DFT results

InY₃Mg₂ (Cmmm) by MACE-MPA-0 (machine-learned potential) (remark: without LO-TO splitting) → highest Γ-point phonon frequency 212 cm⁻¹
NiMg₂O₃ (P3̄m1) by SevenNet-l3i5 (machine-learned potential) (remark: without LO-TO splitting) → highest Γ-point phonon frequency 560 cm⁻¹